Computed values

According to DFT-r2SCAN, ErBiO4 (space group P2/c) (remark: 4f moments left out) has a magnetic moment of 0.00 μB/atom. At the r²SCAN, for one domain at 0 K level, MgBeGeSiN$_{4}$ (space group Pc, No. 7) shows an unsigned longitudinal piezoelectric modulus d in the c direction of 3.3 pC/N.